Calculated properties

With HISS, we obtain for MgCd2Cu2O5 in Cm (remark: not the ground state; doubtful) a computed band gap of 2.7 eV.

Calculations on Te2V5 in I4/mmm, #139 with r²SCAN+D3(BJ) yield a density of 7.072 g/cm³, a mean distance to the nearest neighbour of 2.651 Å, a lattice constant a of 3.189 Å, a lattice constant c of 23.55 Å and a mean distance from the Te site to its 5 nearest neighbours of 2.761 Å.

Calculations on Co4Rh5Zn in P4/mmm with MACE-MPA-0 (machine-learned potential) yield a volume of 13 Å³ per atom.

With r²SCAN+rVV10, we obtain for FeSiZr in P4/nmm, #129 a volume of 15 Å³ per atom.

Calculations on HfZrSnS6 in P3m1 with PBEsol yield a volume of 21 Å³ per atom.

With r²SCAN, we obtain for La4Zn3 in R-3, #148 a volume of 27 Å³ per atom.

With PET-OMat-S (machine-learned potential), we obtain for Bi2F8Fe in C2/m, #12 a shear modulus (Hill average) of 26.35 GPa, a Young's modulus (Hill average) of 68.16 GPa, a Poisson's ratio (Hill average) of 0.293, a longitudinal speed of sound in a polycrystal of 3.805 km/s, a transverse speed of sound in a polycrystal of 2.058 km/s and an elastic Debye temperature of 276.2 K.

Calculations on rock-salt MgS in Fm-3m with HSE06@PBE yield a computed band gap of 3.9 eV.

Calculations on AlLu2O6Sc in C2/m, #12 (uniaxial strain ε = +1.5% along [010]) with HSE06 yield a mean electron mass of 0.53 electron masses.

Calculations on BaBiBS4 in C2/m with r²SCAN yield a mean electron mass of 0.59 electron masses.

Calculations on Al3CNP2Si in Cm, #8 with PBEsol yield a volume of 15 Å³ per atom.

Calculations on MgN4SrTi2 in P4mm, #99 with PBEsol (remark: without LO-TO splitting) yield a top optical phonon of 839 cm⁻¹.